Simulation summary

TiMo3 (space group Cmmm); r²SCAN+rVV10 (remark: doubtful: the average over energy may be far from the value at the Fermi level itself, and can even change the other way); density of electronic states g(E) within roughly 0.4 eV on either side of the Fermi level 0.807 states/eV per atom
Ag5Sn (space group C2/m); TPSS; density of electronic states g(E) within roughly 0.4 eV on either side of the Fermi level 0.267 states/eV per atom
Mg3Y3Rh2Zn (space group P31m); GAM; density of electronic states g(E) within roughly 0.4 eV on either side of the Fermi level 0.672 states/eV per atom
inverse Heusler Fe2CoGe, Pd_Co, 1 in 8; rVV10; density of electronic states g(E) within roughly 0.4 eV on either side of the Fermi level 0.633 states/eV per atom; spin polarization near the Fermi level -9.10 %; net μ_spin per cell 40.59 μB; maximum local spin moment 2.618 μB
orthorhombic ruthenium diboride; rev-vdW-DF2; density of electronic states g(E) within roughly 0.4 eV on either side of the Fermi level 0.256 states/eV per atom
AgCu3In (space group P-1); HSE06; density of electronic states g(E) within roughly 0.4 eV on either side of the Fermi level 0.234 states/eV per atom
1T-tantalum disulfide, Ti_Ta, 1 in 9; HSE06+D3(BJ); density of electronic states g(E) within roughly 0.4 eV on either side of the Fermi level 0.342 states/eV per atom
GeSi4C2 (space group Cm); HSE06; density of electronic states g(E) within roughly 0.4 eV on either side of the Fermi level 0.137 states/eV per atom
ordered Zr0.75Ti0.25N (space group P-1), neutral Vac_Ti, 32-atom cell; r²SCAN; density of electronic states g(E) within roughly 0.4 eV on either side of the Fermi level 0.306 states/eV per atom
HfZr3TiN5 (space group I4mm), O substituting for N (next to 1 Hf, 1 Ti and 4 Zr), 4% O; GGA-PBEsol; density of electronic states g(E) within roughly 0.4 eV on either side of the Fermi level 0.364 states/eV per atom
BaLaNiRuO6 (space group I-4), Cr_Ru, 1 in 4; GGA-PBEsol (remark: doubtful: the moment doesn't fit the electron count, so bands are partly filled on this k-mesh); density of electronic states g(E) within roughly 0.4 eV on either side of the Fermi level 0.372 states/eV per atom; spin polarization near the Fermi level 27.17 %; net μ_spin per cell 17.73 μB; maximum local spin moment 1.578 μB
Al7InP8 (space group P-3m1); HSE06; density of electronic states g(E) within roughly 0.4 eV on either side of the Fermi level 0.141 states/eV per atom
Au8Ag3Ga2 (space group Cmmm), neutral Vac_Ag (12-fold site), 26-atom cell; r²SCAN; density of electronic states g(E) within roughly 0.4 eV on either side of the Fermi level 0.302 states/eV per atom
TaCoNiAl (space group F-43m), Nb_Ta, 1 in 8; rMS-RPBEl; density of electronic states g(E) within roughly 0.4 eV on either side of the Fermi level 0.652 states/eV per atom; spin polarization near the Fermi level -43.93 %; net μ_spin per cell 11.08 μB; maximum local spin moment 1.136 μB
Ba2Rh3PdSb4 (space group C222), As_Sb (site 2 of 3), 1 in 12; r²SCAN+D3(BJ)-ATM; density of electronic states g(E) within roughly 0.4 eV on either side of the Fermi level 0.604 states/eV per atom
Sc3AlO (space group Pm-3m), Ge_Al, 1 in 8; r²SCAN; density of electronic states g(E) within roughly 0.4 eV on either side of the Fermi level 0.673 states/eV per atom
KMo6S8 (space group R-3); r²SCAN+D3(BJ)-ATM+SOC; density of electronic states g(E) within roughly 0.4 eV on either side of the Fermi level 0.554 states/eV per atom
Nb2CSe2 (space group P-3m1), N_C, 25% N; r²SCAN; density of electronic states g(E) within roughly 0.4 eV on either side of the Fermi level 0.241 states/eV per atom
ZrPt6Sn (space group P4/mmm), Ga_Sn, 1 in 4; r²SCAN; density of electronic states g(E) within roughly 0.4 eV on either side of the Fermi level 0.344 states/eV per atom
TaMoRu3Pt3 (space group P-6m2), Ag_Ru, 1 in 9; HSE06; density of electronic states g(E) within roughly 0.4 eV on either side of the Fermi level 0.457 states/eV per atom
Fe2CoPt5Ni2 (space group P2/m); GGA-PBEsol; density of electronic states g(E) within roughly 0.4 eV on either side of the Fermi level 1.146 states/eV per atom; spin polarization near the Fermi level -42.32 %; maximum local spin moment 2.945 μB
Sr2Zn6In (space group P-3m1); LDA; density of electronic states g(E) within roughly 0.4 eV on either side of the Fermi level 0.456 states/eV per atom
Mg3ZrAu2 (space group Pmc2_1); mBEEF; density of electronic states g(E) within roughly 0.4 eV on either side of the Fermi level 0.489 states/eV per atom
TiAuAl2 (space group P4/mmm), neutral Ti vacancy, 32-atom cell; r²SCAN+SOC; density of electronic states g(E) within roughly 0.4 eV on either side of the Fermi level 0.458 states/eV per atom